First-principles data

[PET-MAD (a learned potential)] O/Ir(111) at -0.5% strain: O adatom adsorption energy (1/4 ML) = -2.73 eV, ΔE_ads(O, 1/4 → 1/2 ML) = -2.36 eV, O adsorption energy (θ = 1/2 → 1 ML) = -1.07 eV, O–surface stretching frequency at 1/4 ML = 489 cm⁻¹
[r²SCAN (four layers)] oxygen adsorbed on Ni(111): O adatom adsorption energy (1/4 ML) = -2.61 eV, ΔE_ads(O, 1/4 → 1/2 ML) = -1.65 eV, O adsorption energy (θ = 1/2 → 1 ML) = -0.0457 eV, change in work function at a coverage of 1/4 monolayer = 0.91 eV, O–surface stretching frequency at 1/4 ML = 511 cm⁻¹